Calculated properties

* WSi2C3(010) surface (#44), 14.3 Å thin film: HISS (remark: doubtful: it includes the strain energy of another functional's geometry) surface energy per unit area 1.3 J m⁻²
* MoPd9Ag2 (#123), substitutional Mg on the Ag site (Mg_Ag), 1/4 substitution: vdW-DF-C09 average DOS within approximately ±0.4 eV of the Fermi level 0.962 states/eV per atom